CuZrMg2 (I4/mmm, no. 139) | r²SCAN | ρ(300 K) for 8 nm × 8 nm wire (r2SCAN, SOC-corrected where applicable) 64.4 uOhm cm | r2SCAN Drude scattering time τ of electrons at 300 K, including any SOC correction 12.4 fs | Ziman resistivity ρe-ph at T = 77 K (r²SCAN plus SOC correction, if any) 6.49 uOhm cm | r2SCAN plasma energy including any spin-orbit correction 3.30 eV | temperature coefficient of resistivity (TCR) due to electron-phonon scattering at 300 K 0.356 % per K | resistivity anisotropy ρ_max/ρ_min (r2SCAN, with any spin-orbit correction) 1.20
Ra2CrNbO6 (P63/mmc), temperature: 300, mass of: Ra, mass: 137.3 | Boltzmann equation in r²SCAN+U, with Ra's mass set to 137.3 | average frequency-normalised phonon broadening at 300 K from Boltzmann transport in r2SCAN+U with a modified mass for one element 1.80 % | coherence fraction κC/κL at 300 K (r2SCAN+U, BTE, one element's mass changed) 10.93 % | 4ph share of the total scattering rate of heat-carrying phonons at 300 K (r2SCAN+U phonon BTE, mass substitution on one element) 4.3 % | Λ50 at 300 K (phonon BTE, r2SCAN+U, mass of one element changed) 61.6 nm
In2CdSe2S2 (F-43m, no. 216) | r²SCAN+rVV10 | calculated density 5.43 g/cc | E_hull (compound itself excluded from the hull) 16 meV/atom | cohesive energy 3.35 eV atom⁻¹
Lu2Se2S (Immm, no. 71) | HSE06+D3 | mean atomic volume 24.8 Å^3/atom
Pt2MgGe (Cmcm, no. 63) | r²SCAN+rVV10 | calculated density 12.71 g/cc | E_hull (compound itself excluded from the hull) 55 meV/atom | cohesive energy 5.17 eV atom⁻¹ | DOS(EF) 0.23 per eV per atom
CaMg4Cu2 (P42/mnm) | anisotropic Eliashberg theory in r²SCAN | Tc (anisotropic Eliashberg, r2SCAN, any SOC correction included) 0.0 K
CuPt4CoFe2 (P4mm, no. 99), (001)-oriented surface | r²SCAN | specific surface energy 1.82 J/m^2
AuY3O (Cmcm, no. 63), (041)-oriented surface | r²SCAN+rVV10 | work function φ 3.32 eV
NbHfP (P-62m, no. 189) | r²SCAN | heat of formation -1.00 eV atom⁻¹
MoMgYLiO6 (P2_1, no. 4) | r²SCAN | static dielectric constant κ 17.6
InSbSe (Pnma, no. 62), temperature: 600, bands: hse06, carriers: holes, doping: 19 | derived from AMSET without the carriers' screening of phonons (r²SCAN's bands fitted to HSE06's, with spin-orbit coupling), and from the phonons' Boltzmann equation (r²SCAN+rVV10) | peak p-type ZT at 600 K with the lattice thermal conductivity scaled from 300 K 0.288
K2Sb4O11 (C2/m) | r²SCANh | static dielectric constant κ 14.1